Simulation summary

At the r2SCAN+rVV10 with HSE06 band edges level, N on Se's site in Cd5SeS4 [R3m] (remark: further charges may be stable) shows a unpaired electrons (charge 0) of 1 and a unpaired electrons (charge -1) of 0.00.

At the r2SCAN with HSE06 band edges level, a native S interstitial (S_i) in CdZnS2 [P-4m2] shows a unpaired electrons (charge +1) of 1 and a unpaired electrons (charge 0) of 0.00.

According to r2SCAN+rVV10 with HSE06 band edges, Cd vacancy in MgCdGe2As4 [I-4] (remark: further charges may be stable) has a unpaired electrons (charge +2) of 0.00, a unpaired electrons (charge -1) of 1 and a unpaired electrons (charge -2) of 0.00.

At the r2SCAN with HSE06 band edges level, a F dopant on a Se site (F_Se) in BaB2Se6 [Cmce] (16g (0.21, 0.19, 0.59)) shows a unpaired electrons (charge +1) of 0.00, a unpaired electrons (charge 0) of 1 and a unpaired electrons (charge -1) of 0.00.

According to r2SCAN+rVV10 with HSE06 band edges, Li on Cd's site in Rb2CdCl4 [I4/mmm] (remark: further charges may be stable) has a unpaired electrons (charge 0) of 1 and a unpaired electrons (charge -1) of 0.00.

According to r2SCAN with HSE06 band edges, the N vacancy (V_N) in Zn4P6N12S [I-43m] (remark: further charges may be stable) has a unpaired electrons (charge +3) of 0.00, a unpaired electrons (charge +1) of 0.00, a unpaired electrons (charge -1) of 0.00, a unpaired electrons (charge -2) of 1 and a unpaired electrons (charge -3) of 0.00.

At the r2SCAN with HSE06 band edges level, Zn on S's site in Mg2ZnS3 [Cc] (site 4a at 0.38 0.08 0.13) (remark: further charges may be stable) shows a unpaired electrons (charge +4) of 0.00, a unpaired electrons (charge +2) of 0.00, a unpaired electrons (charge +1) of 1, a unpaired electrons (charge 0) of 0.00 and a unpaired electrons (charge -1) of 1.

According to r2SCAN with HSE06 band edges, a N dopant on a Sb site (N_Sb) in TbPtSb [F-43m] has a unpaired electrons (charge 0) of 0.00 and a unpaired electrons (charge -1) of 1.

At the r2SCAN+rVV10 with HSE06 band edges level, a native Te interstitial (Te_i) in CdZn2Te3 [Cc] shows a unpaired electrons (charge +1) of 1, a unpaired electrons (charge 0) of 0.00 and a unpaired electrons (charge -2) of 0.00.

According to r2SCAN with HSE06 band edges, a N dopant on an O site (N_O) in MgGe2O5 [P-1] (Wyckoff position 2i (0.41, 0.2, 0.0)) has a unpaired electrons (charge +3) of 0.00, a unpaired electrons (charge +2) of 1, a unpaired electrons (charge +1) of 0.00, a unpaired electrons (charge 0) of 1 and a unpaired electrons (charge -1) of 0.00.

At the r2SCAN with HSE06 band edges level, N on Al's site in InAlN2 [Pna21] shows a unpaired electrons (charge +2) of 0.00, a unpaired electrons (charge +1) of 1 and a unpaired electrons (charge 0) of 0.00.

According to r2SCAN with HSE06 band edges, the W vacancy (V_W) in Ca3WO6 (tricalcium tungstate) [P2_1/c] has a unpaired electrons (charge -3) of 1, a unpaired electrons (charge -4) of 0.00 and a unpaired electrons (charge -6) of 0.00.

At the r2SCAN+rVV10 with HSE06 band edges level, an O dopant on a Sb site (O_Sb) in Al4SbAs3 [P-43m] shows a unpaired electrons (charge +1) of 0.00, a unpaired electrons (charge 0) of 1 and a unpaired electrons (charge -1) of 0.00.

According to r2SCAN with HSE06 band edges, the K vacancy (V_K) in KNd(SO4)2·H2O [P2_1/c] (remark: further charges may be stable) has a unpaired electrons (charge 0) of 1 and a unpaired electrons (charge -1) of 0.00.

At the r2SCAN with HSE06 band edges level, a Sn-on-Zn antisite defect (Sn_Zn) in BeZnSn2As4 [I-4] (remark: further charges may be stable) shows a unpaired electrons (charge +2) of 0.00 and a unpaired electrons (charge +1) of 1.

According to r2SCAN with HSE06 band edges, the Ba vacancy (V_Ba) in brownmillerite barium indate (remark: further charges may be stable) has a unpaired electrons (charge -1) of 1 and a unpaired electrons (charge -2) of 0.00.

At the r2SCAN+rVV10 with HSE06 band edges level, As vacancy in GeAsSe [Pnna] shows a unpaired electrons (charge +2) of 1, a unpaired electrons (charge +1) of 0.00, a unpaired electrons (charge 0) of 1, a unpaired electrons (charge -1) of 0.00, a unpaired electrons (charge -2) of 1 and a unpaired electrons (charge -3) of 0.00.

According to r2SCAN with HSE06 band edges, a N dopant on an O site (N_O) in Ca4Al2Si2O11 [C2] (Wyckoff site 4c, atomic coordinates 0.02, 0.79, 0.75) has a unpaired electrons (charge +1) of 2, a unpaired electrons (charge 0) of 1 and a unpaired electrons (charge -1) of 0.00.

At the r2SCAN with HSE06 band edges level, a La dopant on a Si site (La_Si) in zinc-blende GeSi [F-43m] shows a unpaired electrons (charge +1) of 0.00, a unpaired electrons (charge 0) of 1 and a unpaired electrons (charge -1) of 0.00.

At the r2SCAN+rVV10 with HSE06 band edges level, In vacancy in Ag2InGaSe4 [I-4] (remark: further charges may be stable) shows a unpaired electrons (charge +2) of 1, a unpaired electrons (charge 0) of 1, a unpaired electrons (charge -1) of 0.00, a unpaired electrons (charge -2) of 1 and a unpaired electrons (charge -3) of 0.00.

According to r2SCAN with HSE06 band edges, a N dopant on an O site (N_O) in Ca4Ta2O9 [P2_1/c] (4e site (0.48, 0.21, 0.22)) (remark: further charges may be stable) has a unpaired electrons (charge +3) of 0.00, a unpaired electrons (charge +2) of 1, a unpaired electrons (charge +1) of 0.00, a unpaired electrons (charge 0) of 1 and a unpaired electrons (charge -1) of 0.00.

According to r2SCAN with HSE06 band edges, Li on Zn's site in ZnGa2Se4 [P-42m] (remark: further charges may be stable) has a unpaired electrons (charge 0) of 1 and a unpaired electrons (charge -1) of 0.00.

At the r2SCAN+rVV10 with HSE06 band edges level, a native Ba interstitial (Ba_i) in Ba2OTe [P4/nmm] shows a unpaired electrons (charge +2) of 0.00, a unpaired electrons (charge +1) of 1 and a unpaired electrons (charge 0) of 2.

According to r2SCAN+rVV10 with HSE06 band edges, a native Se interstitial (Se_i) in Zn3TeSe2 [Cc] has a unpaired electrons (charge +2) of 0.00, a unpaired electrons (charge +1) of 1, a unpaired electrons (charge 0) of 0.00 and a unpaired electrons (charge -2) of 0.00.

According to r2SCAN with HSE06 band edges, a native S interstitial (S_i) in NaLuS2 (sodium lutetium sulfide) [R-3m] has a unpaired electrons (charge +2) of 0.00, a unpaired electrons (charge +1) of 1, a unpaired electrons (charge 0) of 0.00 and a unpaired electrons (charge -2) of 0.00.

At the r2SCAN+rVV10 with HSE06 band edges level, H vacancy in Na2SiO2(OH)2·4H2O [P-1] (site 2i at 0.28 0.92 0.44) shows a unpaired electrons (charge +1) of 0.00, a unpaired electrons (charge 0) of 1 and a unpaired electrons (charge -1) of 0.00.

According to r2SCAN with HSE06 band edges, O vacancy in Ca3Zn3Te2O12 [Ia-3d] (remark: further charges may be stable) has a unpaired electrons (charge +2) of 0.00, a unpaired electrons (charge +1) of 1 and a unpaired electrons (charge 0) of 0.00.

At the r2SCAN+rVV10 with HSE06 band edges level, a Mg dopant on an Al site (Mg_Al) in Ag2Al2TeSe3 [C2] shows a unpaired electrons (charge 0) of 1 and a unpaired electrons (charge -1) of 0.00.

According to r2SCAN with HSE06 band edges, Mn on Y's site in α-YSF [P4/nmm] has a unpaired electrons (charge +5) of 3.

At the r2SCAN+rVV10 with HSE06 band edges level, P on S's site in rock-salt SrS [Fm-3m] shows a unpaired electrons (charge +3) of 0.00, a unpaired electrons (charge +1) of 2, a unpaired electrons (charge 0) of 1 and a unpaired electrons (charge -1) of 0.00.

According to r2SCAN with HSE06 band edges, Li vacancy in Li3Zn2SbO6 [C2/m] (site 2a at 0 0 0) (remark: further charges may be stable) has a unpaired electrons (charge 0) of 1 and a unpaired electrons (charge -1) of 0.00.

According to r2SCAN with HSE06 band edges, Al on C's site in 21R-SiC [R3m] (site 3a at 0 0 0.27) (remark: further charges may be stable) has a unpaired electrons (charge 0) of 1 and a unpaired electrons (charge -1) of 0.00.